First-principles data

| crystal | symmetry | method | result |
|---|---|---|---|
| CrMnFe14 | Cmmm | r2SCAN | mean Bader basin volume (Cr) 11.5 Å³; mean Bader basin volume (Mn) 11.5 Å³; mean Bader basin volume (Fe) 12.0 Å³ |
| AuSb2As2 | C2/m | r²SCAN+rVV10 | mean Bader basin volume (Au) 22.7 Å³; mean Bader basin volume (Sb) 25.5 Å³; mean Bader basin volume (As) 22.1 Å³ |
| Cs3Rh2F9 | P63/mmc | r2SCAN | mean Bader basin volume (Cs) 35.1 Å³; mean Bader basin volume (Rh) 11.9 Å³; mean Bader basin volume (F) 15.6 Å³ |
| Mg2Co5ZnB2 | P4/mbm | r2SCAN | mean Bader basin volume (Mg) 5.0 Å³; mean Bader basin volume (Co) 13.6 Å³; mean Bader basin volume (Zn) 12.7 Å³; mean Bader basin volume (B) 8.5 Å³ |
| Y6CoS4 | Cmcm | r2SCAN | mean Bader basin volume (Y) 17.6 Å³; mean Bader basin volume (Co) 36.6 Å³; mean Bader basin volume (S) 26.7 Å³ |
| Mg4Co5Te3O18 | C2/c | r²SCAN+U | mean Bader basin volume (Mg) 5.0 Å³; mean Bader basin volume (Co) 9.8 Å³; mean Bader basin volume (Te) 8.4 Å³; mean Bader basin volume (O) 13.6 Å³ |
| K3AgSe2 | R-3c | r²SCAN+rVV10 | mean Bader basin volume (K) 24.1 Å³; mean Bader basin volume (Ag) 35.0 Å³; mean Bader basin volume (Se) 48.3 Å³ |
| Mg6Pt2Sn | Immm | r2SCAN | mean Bader basin volume (Mg) 8.1 Å³; mean Bader basin volume (Pt) 43.4 Å³; mean Bader basin volume (Sn) 49.4 Å³ |